Formula  Case  Functional  Remark  Result
initially bare Si(100), with buckled dimers (p(2×2)), then modified (added F: 13.5 per nm²)  recoil ejection of SiF3 from the surface, kick along the outward normal to the group SiF3 as a whole, which has 1 Si-Si bond to the surface and whose Si lies 1.24 Å below the highest atom, 1.18 nm² cell at 0 K  r2SCAN meta-GGA  this method missed its lab check on differences between elements' cohesive energies  energy required to fully detach neutral SiF3 without re-optimisation of either fragment 3.08 eV
α-quartz SiO2(0001) with 9.7 F per nm²  recoil ejection of F from the surface, primary knock-on atom F in the topmost position, 1 F–Si bond to the slab, directed along the normal toward vacuum, 1.44 nm² cell, 0 K  r2SCAN+rVV10 on r2SCAN geometries  not checked against measurements  ΔE for removal of neutral F to infinity (all atoms frozen) 7.05 eV
pristine TiN(100) after an uptake of 8.4 Cl atoms nm⁻²  recoil ejection of Cl from the surface, primary knock-on atom Cl in the topmost position, 1 Cl–Ti bond to the slab, directed along the normal toward vacuum, 0.71 nm² cell, 0 K  RPBE on r2SCAN geometries  not checked against measurements  ΔE for removal of neutral Cl to infinity (all atoms frozen) 2.96 eV
Si0.5Ge0.5(100)-(2×1), with one H on each dimer atom, then modified (H replaced by Cl: 6.5 per nm²)  recoil ejection of Cl from the surface, primary knock-on atom Cl in the topmost position, 1 Cl–Ge bond to the slab, directed along the normal toward vacuum, 1.22 nm² cell, 0 K  RPBE on r2SCAN geometries  not checked against measurements  ΔE for removal of neutral Cl to infinity (all atoms frozen) 3.27 eV
rearranged form of bare β-Si3N4(0001)  recoil ejection of N from the surface, kick 50° from the outward normal at a random open azimuth to the N atom, which has 2 N-Si bonds to the surface and is outermost, 1.50 nm² cell at 0 K  HSE06 on r2SCAN geometries  not checked against measurements  ΔE for removal of neutral N to infinity (all atoms frozen) 7.47 eV